- bare monoclinic HfO2(-111), C atom (bonded to 2 H, C and S) of intact adsorbed EtSH, coverage 0.76 per nm²: HSE06 ΔSCF on r2SCAN+rVV10 geometries (remark: not checked against measurements; at best metastable, as a reacted form is lower) core-level C 1s binding-energy shift (relative to C bonded to 2 H, C and S in gaseous EtSH) -0.56 eV
- α-cristobalite SiO2(101) with 4.9 single silanols per nm², C atom (in a molecule with no bond to the surface; bonded to 4 C; one of 2 alike) of intact adsorbed 2,2,6,6-tetramethyl-3,5-heptanedione (enol), coverage 0.61 per nm²: r2SCAN ΔSCF on r2SCAN+rVV10 geometries (remark: not checked against measurements) core-level C 1s binding-energy shift (relative to C bonded to 4 C in gaseous Hthd, 1.53, 1.53, 1.54 and 1.54 Å from its heavy neighbours) 0.32 eV, initial-state part of the C 1s shift (relative to C bonded to 4 C in gaseous Hthd, 1.53, 1.53, 1.54 and 1.54 Å from its heavy neighbours) 0.88 eV, final-state (screening) part of the C 1s shift (relative to C bonded to 4 C in gaseous Hthd, 1.53, 1.53, 1.54 and 1.54 Å from its heavy neighbours) -0.56 eV
- Ru(0001), with a quarter layer of O in hcp hollows (2×2), C atom (bonded to 3 H and Hf, and to Ru of the surface) of intact adsorbed HfCp2Me2, coverage 0.99 per nm²: PBEsol ΔSCF on r2SCAN+rVV10 geometries (remark: not checked against measurements; at best metastable, as a reacted form is lower) core-level C 1s binding-energy shift (relative to C bonded to 3 H and Hf in gaseous HfCp2Me2, after adding the adsorbate-free surface's work function) 0.78 eV
- chlorine-passivated Si(100)-2×1 surface with a single Cl on every dimer atom, C atom (in CH3; bonded to 3 H, and to Si of the surface) of reacted AlMe2(OiPr) (split into C4H10AlClO (with Cl from the slab, with no bond to the surface) and CH3 (on Si)), coverage 0.85 per nm²: PBEsol ΔSCF on r2SCAN+rVV10 geometries (remark: not checked against measurements; other products may be lower) C 1s core-level shift with respect to C bound to 3 H and Al in gaseous dimethylaluminum isopropoxide -0.43 eV
- adsorbate-free W(110), C atom (bonded to H, O and C, and to 2 W of the surface) of intact adsorbed MeCHO, coverage 0.88 per nm²: r2SCAN ΔSCF on r2SCAN+rVV10 geometries (remark: not checked against measurements) core-level C 1s binding-energy shift (relative to C bonded to H, O and C in gaseous MeCHO, after adding the adsorbate-free surface's work function) -3.46 eV, initial-state part of the C 1s shift (relative to C bonded to H, O and C in gaseous MeCHO, after adding the adsorbate-free surface's work function) 0.87 eV, final-state (screening) part of the C 1s shift (relative to C bonded to H, O and C in gaseous MeCHO, after adding the adsorbate-free surface's work function) -4.33 eV
- bare Co(0001), C atom (bonded to H and 2 C, and to Co of the surface; C-C 1.43 to 1.44 Å, C-surface Co 2.39 Å) of intact adsorbed aniline, coverage 1.19 per nm²: RPBE ΔSCF on r2SCAN+rVV10 geometries (remark: not checked against measurements) C 1s core-level shift relative to C bonded to H and 2 C in gas-phase aniline (heavy-atom neighbors at 1.39 and 1.39 Å), with the work function of the adsorbate-free surface added -0.43 eV
- nitrided 4H-SiC/SiO2 stack with (0001) and (000-1) interfaces, C atom (bonded to 4 Si at 1.78 to 1.88 Å; 3.5 Å from the defect's centre; 1.6 Å into the 4H-SiC from the interface at the Si face (0001) of 4H-SiC) at interstitial H (charge +1; 1.6 Å into the amorphous SiO2 from the interface at the Si face (0001) of 4H-SiC) in a stack: HSE06 ΔSCF (remark: atoms' shifts narrowly missed their lab check; one small model of the interface) C 1s binding energy shift with respect to the average in the interior of defect-free 4H-SiC 0.20 eV
- β-Si3N4 (P63/m), interstitial C, charge -2, on the N site with 3 Si at 1.73 to 1.74 Å, atom: C with 1 N at 1.50 Å and 3 Si at 1.80 to 1.83 Å, part of the defect: PBEsol ΔSCF on r2SCAN geometries (remark: such values missed their lab check) C 1s binding energy minus that of carbon substituting for silicon in charge state 0 -6.79 eV